HSE predicts that a gallium-on-copper antisite defect in Cu1 Ga1 Se1 Te1 in No. 9 (remark: further charges may be stable) has a transition level above valence band (+2/0) of 0.86 eV and a transition level below conduction band (+2/0) of 0.50 eV.

HSE gives an indium atom occupying a cadmium lattice site in Cd1 Cu2 Ge1 S3 Se1 in No. 8 a transition level above valence band (+1/0) of 1.40 eV and a transition level below conduction band (+1/0) of 0.01 eV.

r²SCAN predicts that a carbon-on-silicon antisite defect paired with a magnesium atom occupying a silicon lattice site in 4H-SiC has a transition level above valence band (+1/0) of 0.03 eV, a transition level above valence band (0/-1) of 0.49 eV and a transition level above valence band (-1/-2) of 1.23 eV.

r2SCAN with HSE06 band edges gives a lithium atom occupying a magnesium lattice site in magnesium molybdenum nitride Mg3MoN4 in No. 31 (at (0, 0.16, 0), Wyckoff 2a) (remark: further charges may be stable) a transition level above valence band (0/-1) of 0.81 eV and a transition level below conduction band (0/-1) of 3.45 eV.

r2SCAN with HSE06 band edges gives a fluorine atom occupying an oxygen lattice site in yttrium scandium oxide Y3ScO6 in No. 148 (crystallographic site 18f, atomic coordinates (0.03, 0.21, 0.4)) a transition level above valence band (+1/0) of 5.15 eV and a transition level below conduction band (+1/0) of 1.07 eV.

DD-RSH-CAM predicts that S on O's site in B-type Sc2O3 in C2/m (site 2a at 0 0 0) (remark: further charges may be stable) has a transition level above valence band (+4/+2) of 1.48 eV, a transition level below conduction band (+4/+2) of 4.95 eV, a transition level above valence band (+2/0) of 2.05 eV and a transition level below conduction band (+2/0) of 4.38 eV.

r2SCAN with HSE06 band edges gives a scandium-on-hafnium antisite defect in copper scandium hafnium sulfide CuScHfS4 in No. 74 a transition level above valence band (0/-1) of 0.01 eV and a transition level below conduction band (0/-1) of 0.89 eV.

HSE gives a carbon atom occupying an aluminum lattice site paired with a nitrogen atom occupying an oxygen lattice site in alpha-Al2O3 in No. 167 (remark: C_Al–N_O(-4) has rearranged away from the named sites; C_Al–N_O(-4) may not be converged; C_Al–N_O(-6) can rearrange into a lower defect; C_Al–N_O(-6) has rearranged away from the named sites; some electrons of C_Al–N_O(-6) may be the host's own; C_Al–N_O(-6) may not be converged; the host may rearrange around C_Al–N_O(-6); the host may rearrange around C_Al–N_O(-4)) a transition level above valence band (-4/-6) of 7.92 eV and a transition level below conduction band (-4/-6) of 0.18 eV.